A (100) slab of MgBaGe (P4/nmm) (11.6 Å thick layer) was studied in DFT (PBEsol), where its work function equals 2.99 eV.